ordered W0.75Mo0.25Se2 (space group No. 194); DFT (PBEsol) (remark: doubtful: it includes the strain energy of another functional's geometry); energy relative to the Pmm2 order -0.398 meV/atom